First-principles data

## ScGe2SbSe5 (P3m1)
rev-vdW-DF2 results
remark: doubtful
hole eff. mass (directional harmonic avg.): 0.842 m_0

## SnSiO4 (P21), +3.6% uniaxial strain along [100]
DFT-PBEsol results
hole eff. mass (directional harmonic avg.): 4.465 m_0
strain-induced change in total energy: 1.212 meV per atom
applied uniaxial stress (σ > 0 for tension): 1.056 GPa

## GeSi3O8 (C2/m, #12)
DFT (LDA) results
hole eff. mass (directional harmonic avg.): 1.221 m_0

## NaLaZr2O6 (I-42m, #121)
mBJ results
hole eff. mass (directional harmonic avg.): 1.596 m_0